Computed values

formula	space group	case	theory	remark	result
conversion of surface-bound cyclo[C(CH)CHCHCHCH] to cyclo[C(C)CHCHCHCH] by O adatoms, with OH* as co-product, on Rh(100)	-	-	optB88-vdW//rev-vdW-DF2	the same calculation in rev-vdW-DF2 missed its lab check	E$_a$ relative to separately adsorbed reactants 1.10 eV
adsorbate-free rutile-type SnO$_2$(110)	-	ordered monolayer of the phosphonic acid C11H26NO3P (R-PO(OH)2 → RPO3H* + H*, R = 11-aminoundecyl, H* on a surface anion), grafting density 4.66 molecules/nm², 2 per simulation cell	BEEF-vdW on rev-vdW-DF2 geometries	this kind of calculation missed its lab check; sensitive to the slab's thickness; such changes were mostly too negative; not every molecule is bonded to the surface; a proton has passed between the heads, so the equation gives their average form	coating-induced vacuum level shift without band bending -1.62 eV
interstitial hydrogen in amorphous indium gallium zinc oxide (In:Ga:Zn = 1:2:1)	-	N = 171 atoms, sample 5	r2SCAN + transition-state theory	a learned potential made the glass; the activation energy is too high, to judge by measurements	common logarithm of the defect's effective diffusion coefficient in cm² s⁻¹, 100 °C, E$_F$ = E$_C$, trapping at charge -1 included -15.2; common logarithm of the defect's effective diffusion coefficient in cm² s⁻¹, 200 °C, E$_F$ = E$_C$, trapping at charge -1 included -12.3; common logarithm of the defect's effective diffusion coefficient in cm² s⁻¹, 300 °C, E$_F$ = E$_C$, trapping at charge -1 included -10.4; common logarithm of the defect's effective diffusion coefficient in cm² s⁻¹, 400 °C, E$_F$ = E$_C$, trapping at charge -1 included -9.2
(101) face of alpha-cristobalite SiO$_2$ carrying 4.9 hydroxyls per square nanometre as single silanols	-	S atom (in HMnS; bonded to H and Mn; accepting an H bond from O) of the adsorbed product of the step O-Mn(EtCp)* + H2S → O-Mn(SH)* + EtCpH (earlier: Mn(EtCp)2 binds at O-H and loses EtCp as EtCpH), adsorbed at a surface density of 0.61 × 10¹⁴ per cm²	PBEsol ΔSCF on r2SCAN+rVV10 geometries	not checked against measurements; the product may have lower forms	ΔE$_B$(S 2p3/2) relative to S bound to 2 H in H$_2$S(g) -2.75 eV
alpha-quartz GeO2	P3121	Be migration by the interstitial mechanism, path: the lowest for long-range travel along one line, charge +2	GGA-PBEsol	not checked against measurements	migration energy 0.50 eV; pressure derivative of the migration barrier, dE_m/dP 1.3 Å^3; biaxial strain sensitivity of the activation energy for migration, (001) plane, tension positive -8 meV/%; smallest signed change in migration barrier per unit tensile strain over all orientations, uniaxial stress along [100] -9 meV/%; upper limit over orientations of the slope of hopping barrier versus tensile strain, uniaxial loading along [100] 7 meV/%
single H$_2$O molecule on free-standing monolayer hexagonal BN with a four-atom nanopore centred on a missing N, rimmed by 6 atoms each with one H	-	physically adsorbed	r2SCAN+rVV10	-	centre-of-mass distance to the sheet's mid-plane 1.78 Å; lateral distance of the center of mass from the defect center 0.84 Å; angle between the line from the molecule's O to the mean of its H and the normal that points away from the sheet 61 degrees; net Bader charge on the molecule 0.01 e; min. r(O_mol···H_sheet) 2.08 Å; min. r(H_mol···B_sheet) 2.49 Å
gaseous SiF2(NEtMe)	-	name: (ethylmethylamido)difluorosilicon	binary-encounter-Bethe (BEB) theory on Hartree-Fock orbitals with an ωB97M-V threshold	this method missed its lab check	maximum total ionisation cross section by electron impact 13.8 Å²
Al1 Lu2 Ni2	Immm	single-crystalline, (110) top surface, in-plane current with I ⟂ [1$\bar{1}$1], specularity parameter p = 0 at all surfaces	r2SCAN + a Boltzmann size-effect model	not checked against measurements; its bulk resistivity comes from a calculation that missed its lab check	ρ(295 K) of a square wire, w = h = 5 nm 67.6 uOhm cm; ρ(295 K) of a square wire, w = h = 10 nm 47.2 uOhm cm; ρ(295 K) of a square wire, w = h = 20 nm 37.0 uOhm cm
Si$_3$N$_4$ (amorphous, surface NH$_2$: 4.3 nm⁻², surface NH: 4.3 nm⁻²)	-	etch step (*N)2(*NH)SiF + HF(g) → (*N)(*NH)SiF2 + *NH (HF breaking the Si-N back bond (to *N)), reacting Si: initial d(Si-F) = 1.61 Å, d(Si-N) = 1.70, 1.78, 1.82 Å, 1.78 Å bond broken, 1.16 nm² supercell	RPBE//r2SCAN+rVV10	not checked against measurements; one patch of a glass that a learned potential made; one site of one small amorphous model; the surface is metastable, as it has a lower form	reaction energy at the most favourable site found (product relative to separated reactants) -1.71 eV
amorphous Ga-Zn oxide (Ga:Zn = 2:1)	-	O atom (of a hydroxyl; neighbours Ga at 1.93 Å (which has 5 O), Ga at 2.09 Å (4 O); H at 0.973 Å; 0.97 Å from the defect) at interstitial H (charge -1; as a hydroxyl; nearest metals Ga at 2.4 Å, Ga at 2.5 Å, Ga at 2.6 Å, Ga at 2.8 Å and Zn at 3.0 Å)	LAK on r2SCAN geometries	such values missed their lab check; a learned potential made the glass; metals trap two of the electrons; includes a lasting rearrangement of the glass	¹⁷O C_Q -5.93 MHz; EFG asymmetry parameter η 0.41
hydrogen-covered germanium (001) 2×1 surface	-	reaction H* + H* → H2(g) (recombinative desorption) at facing atoms of two dimer rows (Ge-H and Sn-H), cell cross-section 2.56 nm² parallel to the surface	r2SCAN+rVV10	not checked against measurements	energy of reaction to the separated products 1.34 eV; ΔE$_{rxn}$ (adsorbed products, before desorption) 1.31 eV; E$_{des}$ of the gaseous product 0.03 eV
the aqueous cleavage of the Si-N bond of Si(CH3)(NH2)2-NHSiH3 (a cluster model of SiCN) by F⁻ with NH4⁺	-	3 further explicit waters, etchant at 1 mol/L, its parts already together, associative path	ωB97M-V/C-PCM//B3LYP-D4	this method missed its lab check	ΔG(TS4) vs. separated reactants (Si–N cleavage, 25 °C) 35.0 kJ/mol; free energy of the product complex with respect to the isolated reactants at 25 °C -29.4 kJ/mol
single indium adatom on the silicon (100)-(2×1) surface with one chlorine atom bonded to every dimer atom	-	-	rev-vdW-DF2	the same calculation in r2SCAN+rVV10 missed its lab check on metal adatoms	adsorption energy relative to the free atom (negative = bound) -1.742 eV
CdTe (cadmium(II) telluride)	-	Si-for-Cd substitution	DD-RSH-CAM	-	nearest-neighbour Si–Te distance, charge state +2 2.54 Å; Δr(Si) from the lattice site, q = +2 0.01 Å; nearest-neighbour Si–Te distance, charge state +1 2.64 Å; Δr(Si) from the lattice site, q = +1 0.12 Å; nearest-neighbour Si–Te distance, charge state 0 2.75 Å; Δr(Si) from the lattice site, q = 0 0.30 Å
GaAs (F-43m) with Sn on 3.12% of the As sites (6.9×10²⁰ cm⁻³)	-	periodic array of neutral dopants, at the undoped r2SCAN lattice, no spin-orbit coupling	HSE06 on r2SCAN geometries	this method missed its lab check	calculated shift in band-gap energy when the undoped host is given as many holes, balanced by a uniform negative background charge -0.017 eV; increase in the optical gap ΔE$_g$,opt (undoped host, equal hole density in jellium) 0.424 eV; optical effective mass m*$_{opt}$ of the dopant-free host with as many holes and a uniform neutralizing background 0.401 m₀; unscreened plasma energy of the undoped host at the same hole concentration with a jellium background 1.54 eV
gaseous TiCl4(PMe3)	-	name: tetrachloro(trimethylphosphine)titanium	binary-encounter-Bethe (BEB) theory on G0W0 levels//ωB97X-D3(BJ)	not checked against measurements	total ionisation cross section σ$_{ion}$ for 10 eV electrons 0.0890 Å²; total ionisation cross section σ$_{ion}$ for 12 eV electrons 0.829 Å²; total ionisation cross section σ$_{ion}$ for 15 eV electrons 4.70 Å²; total ionisation cross section σ$_{ion}$ for 20 eV electrons 12.2 Å²; total ionisation cross section σ$_{ion}$ for 30 eV electrons 22.1 Å²; total ionisation cross section σ$_{ion}$ for 50 eV electrons 29.6 Å²
a shorted capacitor of polar (Pca21) Hf0.5Zr0.5O2 (111) between Pt(111) electrodes	-	6 cation planes thick, ordered alloy, fcc Pt strained to fit the film, abrupt single-domain model, polarization counted from cubic fluorite, with 1 O added for each outermost cation at its top interface, polarized away from the top interface, at the interface that the polarization points away from	r2SCAN+rVV10	not checked against measurements; an electrode reconstructed	density of atomic contacts across the interface between film-side O and electrode-side Pt 30.9 per nm²; shortest O(film)–Pt(electrode) distance 1.97 Å; ⟨d⟩ of O(film)–Pt(electrode) contacts 2.07 Å; density of atomic contacts across the interface between film-side Hf and electrode-side Pt 4.4 per nm²; shortest Hf(film)–Pt(electrode) distance 2.92 Å; ⟨d⟩ of Hf(film)–Pt(electrode) contacts 3.04 Å
amorphous indium gallium oxide with an atomic In:Ga ratio of 1:1	-	In atom (bonded to 5 O; 3.38 Å from the defect) at an O vacancy holding one H (charge -1; as H on metal; the missing O was bonded to 2 In and 2 Ga; nearest metals Ga at 2.3 Å, In at 2.3 Å, Ga at 2.5 Å, In at 2.7 Å and Ga at 2.8 Å)	r²SCAN	such values missed their lab check, which had only other elements; a learned potential made the glass; it may ionize in a larger cell; metals trap two of the electrons, and in HSE06 such forms are almost never as stable as charge +1	C_Q(¹¹⁵In) 117 MHz; EFG asymmetry parameter η 0.60
the reaction Si3H8* + Br* → SiH3SiH2SiH2* + HBr* on Mo/Si-terminated tetragonal MoSi2(110)	-	-	RPBE//rev-vdW-DF2	an adsorbate has partly split	E$_a$ relative to separately adsorbed reactants 1.21 eV
zinc blende Si$_{0.5}$Ge$_{0.5}$	-	Ag-for-Si substitution, an ordered alloy, charge +1, spin 1, about Cs symmetry, nucleus: Si with 4 Ge at 2.37 to 2.40 Å, 4.72 Å from the atom with the most spin, mean of 2 alike	PBEsol on HSE06 geometries	the isotropic part lacks core polarization	A$_{iso}$(²⁹Si) -2.83 MHz; ²⁹Si anisotropic hyperfine parameter b (with A∥ = a + 2b) -1.86 MHz
rhombohedral LaAlO3	R-3c	N on O's site next to N on O's site, charge +4, C1 symmetry, local vibrational mode: the only one, mainly a stretch of N-N	r²SCAN	its lab check passed, but had no case like this; the structure may be metastable in r2SCAN	harmonic vibrational frequency 2247 cm^-1; ω$_{harm}$ (¹⁴N → ¹⁵N at both defect N sites) 2171 cm^-1
AlN (aluminium nitride)	-	Zr-for-Al substitution adjacent to a C-for-N substitution, charge -1, spin 1/2, about Cs symmetry, nucleus: Zr with 4 N at 2.09 to 2.78 Å and 1 C at 2.14 Å, part of the defect and with the most spin	DD-PBE0 on HSE06 geometries	hardly checked against measurements for such a metal; much of the isotropic part may be the PAW potential's error; the isotropic part is numerically unsure by about 3 MHz; the orbital term is left out, and may be large; the isotropic part lacks core polarization	a$_{iso}$(⁹¹Zr) 64.5 MHz
monoclinic hafnium dioxide	P2$_1$/c	Sn-for-Hf substitution adjacent to a Sn-for-Hf substitution, charge -1, spin 1/2, about C1 symmetry, nucleus: Sn with 6 O at 2.03 to 2.21 Å, part of the defect, 4.0 Å from the atom with the most spin	DD-PBE0 on HSE06 geometries	this charge is never the stable one; the isotropic part lacks core polarization	isotropic component of the tin-119 hyperfine tensor -673 MHz; ¹¹⁹Sn dipolar hyperfine coupling T (A∥ = a$_{iso}$ + 2T) -7.08 MHz
Ru (ruthenium metal)	Fm$\bar{3}$m	uniaxial tension along [111] superimposed on a constant hydrostatic pressure of 4 GPa, other stress components relaxed, stress and strain relative to the hydrostatic state	r²SCAN	past the first instability in r2SCAN	true axial stress σ$_t$ under 5% tensile strain 27.3 GPa; true axial stress σ$_t$ under 7.5% tensile strain 37.4 GPa; true axial stress σ$_t$ under 10% tensile strain 45.1 GPa; true axial stress σ$_t$ under 12.5% tensile strain 50.4 GPa; true axial stress σ$_t$ under 15% tensile strain 53.6 GPa; true axial stress σ$_t$ under 17.5% tensile strain 55.1 GPa
clean TiN(100)	-	ordered monolayer of the thiol C6H5F9S (R-SH → RS* + ½ H2, R = 1H,1H,2H,2H-perfluorohexyl)	r2SCAN+rVV10 on rev-vdW-DF2 geometries	not checked against measurements; a small difference, which magnifies errors	differential reaction energy per molecule from 2.80 to 3.20 molecules/nm² (negative = favorable) -2.0 eV; differential reaction energy per molecule from 3.20 to 3.74 molecules/nm² (negative = favorable) -1.4 eV
diffusion of aluminum in bulk molybdenum	-	-	r²SCAN	this method missed its lab check	diffusion activation energy Q, including any defect formation 4.45 eV
bare W(110)	-	Si atom (bonded to H and 3 N) of intact adsorbed SiH(NMe2)3, coverage 0.88 per nm²	r2SCAN ΔSCF on r2SCAN+rVV10 geometries	not checked against measurements; at best metastable, as a reacted form is lower	core-level Si 2p3/2 binding-energy shift (relative to Si bonded to H and 3 N in gaseous SiH(NMe2)3, after adding the adsorbate-free surface's work function) 0.32 eV; initial-state part of the Si 2p3/2 shift (relative to Si bonded to H and 3 N in gaseous SiH(NMe2)3, after adding the adsorbate-free surface's work function) 2.95 eV; final-state (screening) part of the Si 2p3/2 shift (relative to Si bonded to H and 3 N in gaseous SiH(NMe2)3, after adding the adsorbate-free surface's work function) -2.63 eV
amorphous oxide with a metal composition of In:Ga:Zn = 1:1:2	-	O atom (bonded to 1 In, 1 Ga and 2 Zn; 2.65 Å from the defect) at an O vacancy with one H 3.1 Å away (charge -1; as H on metal; the missing O was bonded to 1 In, 1 Ga and 2 Zn; the metals nearest to the vacant site are In at 1.7 Å, In at 2.1 Å, Zn at 2.2 Å, Ga at 2.7 Å and Zn at 3.2 Å)	r²SCAN	such values missed their lab check; a learned potential made the glass; metals trap two of the electrons, and in HSE06 such forms are almost never as stable as charge +1; includes a lasting rearrangement of the glass	¹⁷O C_Q 3.23 MHz; EFG asymmetry parameter η 0.43
uncovered (0001) face of cobalt	-	W atom (in Cl3OW; bonded to O and 3 Cl, and to 3 Co of the surface) of reacted WOCl4 (split into Cl3OW (on Co) and Cl (on Co)), adsorbed at a surface density of 1.19 × 10¹⁴ per cm²	RPBE ΔSCF on r2SCAN+rVV10 geometries	not checked against measurements; other products may be lower; less sure for a transition metal in a compound	work-function-corrected W 4f7/2 binding-energy shift (φ of the adsorbate-free surface added) relative to W coordinated by O and 4 Cl in the free WOCl$_4$ molecule -5.06 eV
N$_2$O* dissociation to N$_2$* + O* on CO/Ir(111) with 7.8 CO species/nm²	-	1.03 nm² of surface per periodic cell	harmonic transition-state theory on RPBE//rev-vdW-DF2	-	common logarithm of the rate constant of the back reaction in s⁻¹ per site, at 300 °C and unit coverages -5.6; log10 of the reactive sticking coefficient at 300 °C, neglecting site blocking by the layer -13.8
MgO (magnesia)	-	B-for-Mg substitution adjacent to an Al-for-Mg substitution, lowest-energy structure taken separately for each charge	r²SCAN	not checked against measurements	lowest principal value of the elastic dipole tensor for q = +2, E$_F$ = E$_{VBM}$ (positive = expansive) -3.5 eV; intermediate principal double-force moment of the defect (elastic dipole, positive = expansive), charge +2, Fermi level at the top of the valence band -1.0 eV; elastic dipole tensor, max. principal value (q = +2, E$_F$ at VBM, > 0 for expansion) 4.7 eV
gaseous Ir(OH)3	-	name: trihydroxoiridium	G0W0@ωB97X-D3(BJ)//ωB97X-D3(BJ)	not checked against measurements	vertical ionization energy from occupied level 7 (counted from the HOMO, degenerate levels as one) 17.6 eV; vertical ionization energy from occupied level 8 (counted from the HOMO, degenerate levels as one) 31.2 eV